Calculated properties

formula, space group, functional, calculated Eg^dir [eV]
MoYBO6, #4, HSE06, 4.90